Relaxed structures from a DFT study of Ta on Hf's site next to interstitial H in HfO2 (P21/c)

They can include metastable forms, forms that only their symmetry keeps from distorting, and reference structures, such as a clean host or a free molecule. Many lattices were held, and may come from another functional. Learned potentials proposed many of the starting structures, and made any amorphous part.

A supercell with the defect (1 H, 31 Hf, 64 O and 1 Ta atoms, charge -1, net moment 1 μB), relaxed in r2SCAN:
97
Lattice="1.7293 0 -10.4475 9.3624 0 5.2101 -5.1136 -10.3633 0.0068" pbc="T T T"
O -1.313 -8.638 -9.599
Hf 0.406 -2.36 -9.355
Hf -2.493 -10.133 -8.905
O -0.666 -5.799 -8.828
O 4.341 -0.872 -8.645
O 1.07 -3.824 -7.952
O 1.113 -9.114 -7.943
O 1.677 -6.477 -7.751
O 1.533 -1.325 -7.72
H -0.304 -7.524 -7.607
O -1.762 -9.492 -6.999
O 3.386 -4.301 -7.038
Hf -0.064 -5.497 -6.835
Hf 5.091 -5.401 -6.762
Hf 5.087 -0.214 -6.758
Hf 2.185 -7.996 -6.335
Hf 2.171 -2.828 -6.322
Hf 7.306 -2.79 -6.324
O 3.92 -6.91 -6.045
O 3.899 -1.727 -6.04
O -1.367 -6.748 -5.871
O 0.613 -3.973 -5.361
O 5.729 -3.917 -5.355
O 0.596 -9.092 -5.34
O 5.745 -9.102 -5.336
O 1.087 -6.477 -5.145
O 6.229 -6.429 -5.119
O 1.102 -1.265 -5.115
O 6.211 -1.232 -5.132
O -2.184 -8.656 -4.405
O 2.927 -8.633 -4.432
O 2.917 -3.46 -4.419
O 7.988 -3.339 -4.402
Hf 4.644 -2.367 -4.154
Hf 4.659 -7.55 -4.149
Hf -0.478 -7.539 -4.123
Hf -0.455 -2.396 -4.148
Hf -3.361 -10.155 -3.692
Hf 1.749 -10.13 -3.702
Hf 1.735 -4.978 -3.724
Hf 6.877 -4.928 -3.736
O 3.472 -6.048 -3.441
O 3.478 -0.868 -3.423
O 8.601 -0.828 -3.444
O -1.672 -6.087 -3.321
O 0.176 -9.025 -2.715
O 5.284 -9.018 -2.724
O 0.177 -3.86 -2.728
O 5.281 -3.835 -2.737
O 0.675 -6.514 -2.513
O 5.798 -6.505 -2.516
O 0.692 -1.348 -2.506
O 5.796 -1.333 -2.516
O -2.615 -9.506 -1.792
O 2.483 -9.499 -1.802
O 2.489 -4.322 -1.82
O 7.608 -4.316 -1.84
Hf -0.899 -5.419 -1.477
Hf 4.213 -5.402 -1.539
Hf 4.23 -0.215 -1.523
Hf 9.325 -0.212 -1.54
Hf -3.764 -7.992 -1.051
Hf 1.296 -7.983 -1.07
Hf 6.423 -7.982 -1.078
Hf 1.326 -2.813 -1.092
Hf 6.435 -2.823 -1.11
O 3.048 -6.918 -0.828
O 3.052 -1.727 -0.818
O 8.16 -1.739 -0.833
O -2.026 -6.953 -0.736
O -0.263 -9.116 -0.096
O 4.867 -9.11 -0.116
O -0.251 -3.907 -0.108
O 4.868 -3.931 -0.128
O 0.285 -6.425 0.095
O 5.329 -6.436 0.118
O 5.368 -1.264 0.097
O 0.252 -1.247 0.111
O 2.083 -8.644 0.796
O 2.079 -3.451 0.793
O 7.182 -3.481 0.796
Hf 3.788 -7.554 1.086
Hf 3.795 -2.374 1.078
Ta -1.327 -7.545 1.194
Hf 0.906 -10.143 1.508
Hf 0.889 -4.961 1.512
Hf 6.005 -4.977 1.53
O 2.645 -6.026 1.782
O 7.748 -0.882 1.784
O 4.445 -9.033 2.495
O 4.447 -3.854 2.484
O 4.938 -6.53 2.734
O 4.932 -1.35 2.707
O 1.672 -9.493 3.412
O 6.734 -4.329 3.452
Hf 8.49 -0.217 3.68
O 7.311 -1.724 4.388

A supercell with the defect (1 H, 31 Hf, 64 O and 1 Ta atoms, charge -1, net moment 1 μB), relaxed in HSE06:
97
Lattice="1.7293 0 -10.4475 9.3624 0 5.2101 -5.1136 -10.3633 0.0068" pbc="T T T"
O -1.313 -8.648 -9.61
Hf 0.403 -2.359 -9.356
Hf -2.489 -10.134 -8.905
O -0.681 -5.809 -8.808
O 4.333 -0.884 -8.63
O 1.082 -3.823 -7.962
O 1.125 -9.112 -7.946
O 1.672 -6.472 -7.749
O 1.523 -1.323 -7.714
H -0.294 -7.532 -7.594
O 3.396 -4.285 -7.055
O -1.759 -9.486 -7.011
Hf -0.07 -5.502 -6.837
Hf 5.086 -5.401 -6.761
Hf 5.083 -0.214 -6.758
Hf 2.187 -7.995 -6.335
Hf 2.176 -2.83 -6.324
Hf 7.311 -2.791 -6.325
O 3.909 -6.894 -6.028
O 3.892 -1.714 -6.025
O -1.37 -6.747 -5.867
O 0.626 -3.972 -5.368
O 5.74 -3.915 -5.362
O 0.606 -9.092 -5.345
O 5.752 -9.101 -5.343
O 1.077 -6.48 -5.141
O 6.217 -6.43 -5.111
O 1.093 -1.267 -5.107
O 6.202 -1.234 -5.125
O -2.177 -8.668 -4.42
O 2.935 -8.648 -4.448
O 2.928 -3.475 -4.437
O 7.999 -3.356 -4.42
Hf 4.639 -2.365 -4.155
Hf -0.483 -7.54 -4.125
Hf 4.653 -7.549 -4.149
Hf -0.46 -2.395 -4.148
Hf -3.358 -10.154 -3.69
Hf 1.753 -10.13 -3.701
Hf 1.738 -4.976 -3.725
Hf 6.878 -4.925 -3.735
O 3.462 -6.062 -3.424
O 3.469 -0.881 -3.407
O 8.591 -0.844 -3.427
O -1.679 -6.1 -3.312
O 0.184 -9.026 -2.721
O 5.295 -9.02 -2.733
O 0.189 -3.859 -2.737
O 5.29 -3.833 -2.742
O 0.664 -6.513 -2.51
O 5.785 -6.505 -2.508
O 0.682 -1.345 -2.498
O 5.786 -1.329 -2.507
O -2.607 -9.493 -1.805
O 2.494 -9.483 -1.819
O 2.497 -4.308 -1.836
O 7.613 -4.305 -1.849
Hf -0.902 -5.421 -1.478
Hf 4.208 -5.402 -1.539
Hf 4.226 -0.214 -1.522
Hf 9.321 -0.213 -1.541
Hf 1.3 -7.981 -1.069
Hf 6.426 -7.985 -1.078
Hf 1.331 -2.813 -1.092
Hf 6.439 -2.823 -1.108
Hf -3.759 -7.992 -1.048
O 3.038 -6.901 -0.81
O 3.044 -1.714 -0.803
O 8.152 -1.725 -0.818
O -2.035 -6.94 -0.723
O -0.248 -9.115 -0.103
O 4.875 -9.108 -0.123
O -0.241 -3.907 -0.116
O 4.878 -3.93 -0.134
O 0.275 -6.426 0.096
O 5.32 -6.439 0.125
O 5.357 -1.266 0.105
O 0.243 -1.248 0.118
O 2.092 -8.658 0.779
O 2.088 -3.465 0.776
O 7.19 -3.492 0.783
Hf 3.785 -7.554 1.087
Hf 3.791 -2.374 1.078
Ta -1.33 -7.543 1.197
Hf 0.91 -10.142 1.509
Hf 0.892 -4.963 1.512
Hf 6.011 -4.977 1.529
O 2.639 -6.039 1.797
O 7.738 -0.896 1.801
O 4.454 -9.036 2.488
O 4.458 -3.856 2.476
O 4.929 -6.528 2.742
O 4.921 -1.349 2.715
O 1.683 -9.475 3.395
O 6.745 -4.316 3.434
Hf 8.485 -0.216 3.679
O 7.302 -1.708 4.403

A supercell with the defect (1 H, 31 Hf, 64 O and 1 Ta atoms, charge -1, net moment 1 μB), relaxed in PBEsol:
97
Lattice="1.7293 0 -10.4475 9.3624 0 5.2101 -5.1136 -10.3633 0.0068" pbc="T T T"
O -1.297 -8.613 -9.581
Hf 0.409 -2.355 -9.355
Hf -2.492 -10.122 -8.904
O -0.678 -5.83 -8.825
O 4.341 -0.868 -8.647
O 1.102 -9.107 -7.952
O 1.065 -3.829 -7.955
O 1.682 -6.478 -7.763
O 1.535 -1.325 -7.724
H -0.28 -7.523 -7.576
O -1.755 -9.486 -7.004
O 3.385 -4.3 -7.04
Hf -0.063 -5.511 -6.835
Hf 5.091 -5.405 -6.761
Hf 5.089 -0.22 -6.756
Hf 2.179 -8.001 -6.338
Hf 2.167 -2.833 -6.324
Hf 7.304 -2.796 -6.325
O 3.916 -6.911 -6.045
O 3.896 -1.725 -6.04
O -1.374 -6.752 -5.872
O 0.614 -3.976 -5.36
O 5.729 -3.918 -5.353
O 0.595 -9.094 -5.339
O 5.753 -9.101 -5.331
O 1.084 -6.479 -5.149
O 6.227 -6.428 -5.122
O 1.103 -1.264 -5.117
O 6.213 -1.235 -5.133
O -2.183 -8.657 -4.407
O 2.93 -8.635 -4.438
O 2.919 -3.459 -4.422
O 7.996 -3.351 -4.408
Hf 4.645 -2.361 -4.152
Hf -0.479 -7.537 -4.123
Hf 4.66 -7.546 -4.148
Hf -0.453 -2.391 -4.148
Hf -3.365 -10.149 -3.689
Hf 1.749 -10.127 -3.704
Hf 1.732 -4.973 -3.726
Hf 6.872 -4.926 -3.736
O 3.468 -6.048 -3.44
O 3.475 -0.866 -3.419
O 8.598 -0.832 -3.442
O -1.676 -6.088 -3.321
O 0.178 -9.025 -2.714
O 5.28 -9.022 -2.721
O 0.178 -3.858 -2.727
O 5.282 -3.834 -2.736
O 0.675 -6.513 -2.515
O 5.791 -6.505 -2.518
O 0.692 -1.347 -2.507
O 5.796 -1.334 -2.518
O -2.611 -9.502 -1.789
O 2.485 -9.502 -1.805
O 2.491 -4.321 -1.823
O 7.612 -4.32 -1.844
Hf -0.895 -5.423 -1.479
Hf 4.213 -5.408 -1.538
Hf 4.233 -0.218 -1.522
Hf 9.327 -0.217 -1.539
Hf -3.767 -7.992 -1.05
Hf 1.291 -7.989 -1.071
Hf 6.416 -7.988 -1.08
Hf 1.326 -2.816 -1.094
Hf 6.434 -2.829 -1.113
O 3.044 -6.919 -0.826
O 3.051 -1.726 -0.818
O 8.159 -1.742 -0.833
O -2.023 -6.953 -0.727
O -0.278 -9.107 -0.086
O 4.866 -9.112 -0.112
O -0.247 -3.91 -0.109
O 4.868 -3.93 -0.126
O 0.286 -6.435 0.1
O 5.328 -6.435 0.116
O 5.368 -1.259 0.094
O 0.25 -1.244 0.11
O 2.082 -8.642 0.793
O 7.184 -3.48 0.792
O 2.082 -3.447 0.791
Hf 3.789 -7.549 1.087
Hf 3.798 -2.367 1.077
Ta -1.316 -7.537 1.19
Hf 0.905 -10.138 1.507
Hf 0.888 -4.953 1.51
Hf 6.002 -4.971 1.528
O 2.645 -6.022 1.783
O 7.748 -0.88 1.785
O 4.445 -9.03 2.5
O 4.447 -3.851 2.486
O 4.939 -6.531 2.734
O 4.932 -1.348 2.705
O 1.669 -9.495 3.41
O 6.738 -4.329 3.447
Hf 8.492 -0.222 3.681
O 7.309 -1.725 4.389

A supercell with the defect (1 H, 31 Hf, 64 O and 1 Ta atoms, charge -1, net moment 1 μB), relaxed in RPBE:
97
Lattice="1.7293 0 -10.4475 9.3624 0 5.2101 -5.1136 -10.3633 0.0068" pbc="T T T"
O -1.323 -8.599 -9.566
Hf 0.408 -2.361 -9.355
Hf -2.495 -10.128 -8.905
O -0.645 -5.784 -8.872
O 4.363 -0.838 -8.678
O 1.093 -9.102 -7.94
O 1.053 -3.825 -7.942
O 1.696 -6.49 -7.765
O 1.551 -1.329 -7.731
H -0.302 -7.493 -7.598
O -1.773 -9.507 -6.974
O 3.365 -4.333 -7.004
Hf -0.06 -5.509 -6.846
Hf 5.094 -5.403 -6.762
Hf 5.089 -0.213 -6.759
Hf 2.182 -8 -6.334
Hf 2.165 -2.829 -6.32
Hf 7.302 -2.79 -6.322
O 3.943 -6.947 -6.079
O 3.918 -1.756 -6.073
O -1.37 -6.75 -5.873
O 0.597 -3.981 -5.353
O 0.578 -9.092 -5.331
O 5.733 -9.106 -5.325
O 5.714 -3.922 -5.345
O 1.1 -6.474 -5.158
O 6.244 -6.427 -5.13
O 1.118 -1.261 -5.126
O 6.226 -1.226 -5.144
O -2.205 -8.628 -4.372
O 2.906 -8.6 -4.398
O 2.894 -3.425 -4.385
O 7.964 -3.305 -4.368
Hf -0.45 -2.4 -4.151
Hf 4.647 -2.367 -4.155
Hf 4.663 -7.55 -4.148
Hf -0.476 -7.537 -4.121
Hf -3.366 -10.156 -3.69
Hf 1.746 -10.131 -3.702
Hf 1.73 -4.979 -3.725
Hf 6.874 -4.931 -3.738
O 3.494 -6.014 -3.476
O 3.5 -0.835 -3.455
O 8.625 -0.793 -3.479
O -1.659 -6.061 -3.338
O 0.162 -9.023 -2.704
O 5.268 -9.015 -2.713
O 0.16 -3.859 -2.717
O 5.266 -3.835 -2.729
O 0.691 -6.519 -2.521
O 5.814 -6.507 -2.527
O 0.707 -1.356 -2.517
O 5.812 -1.34 -2.528
O -2.636 -9.541 -1.759
O 2.461 -9.538 -1.768
O 2.467 -4.357 -1.787
O 7.598 -4.344 -1.825
Hf -0.897 -5.417 -1.475
Hf 4.215 -5.404 -1.54
Hf 4.235 -0.216 -1.524
Hf 9.328 -0.213 -1.54
Hf -3.768 -7.993 -1.051
Hf 1.29 -7.987 -1.068
Hf 6.416 -7.98 -1.075
Hf 1.324 -2.813 -1.092
Hf 6.434 -2.827 -1.114
O 3.068 -6.956 -0.863
O 3.075 -1.762 -0.853
O 8.183 -1.775 -0.868
O -2.002 -6.988 -0.764
O -0.29 -9.116 -0.081
O 4.852 -9.115 -0.105
O -0.262 -3.91 -0.097
O 4.855 -3.934 -0.119
O 0.302 -6.425 0.091
O 5.337 -6.43 0.11
O 5.386 -1.259 0.085
O 0.267 -1.242 0.102
O 2.06 -8.611 0.829
O 7.165 -3.456 0.822
O 2.059 -3.414 0.827
Hf 3.79 -7.554 1.085
Hf 3.801 -2.371 1.075
Ta -1.317 -7.539 1.187
Hf 0.902 -10.143 1.509
Hf 0.889 -4.955 1.512
Hf 5.999 -4.976 1.532
O 2.668 -5.989 1.748
O 7.77 -0.851 1.75
O 4.43 -9.029 2.507
O 4.432 -3.847 2.494
O 4.952 -6.536 2.725
O 4.948 -1.35 2.696
O 1.647 -9.533 3.448
O 6.709 -4.362 3.489
Hf 8.494 -0.221 3.68
O 7.334 -1.763 4.355
